Task: estimate the DD-PBE0 on HSE06 geometries result for Cl on O's site next to Nb on Zr's site in monoclinic ZrO2 (space group P21/c) (charge +1, spin 1/2, on the O site with 3 Zr at a mean 2.09 Å, about C1 symmetry, nucleus: Zr with 7 O at 2.04 to 2.26 Å, 3.35 Å from the atom with the most spin) (remark: hardly checked against measurements for such a metal; the isotropic part lacks core polarization).
Answer: axial hyperfine parameter b of ⁹¹Zr (defined by A∥ = a + 2b) 0.59 MHz

Task: estimate the HSE06 hybrid DFT result for gallium at the hafnium position paired with interstitial hydrogen in HZO (HfZrO4) (space group Pc, no. 7) (polar orthorhombic phase, Hf and Zr in alternate (001) planes, charge +1, spin 1/2, about C1 symmetry, nucleus: Zr with 7 O at 2.04 to 2.28 Å, 2.14 Å from the atom with the most spin) (remark: a lower, rearranged state exists; the isotropic part lacks core polarization).
Answer: axial hyperfine parameter b of ⁹¹Zr (defined by A∥ = a + 2b) -0.36 MHz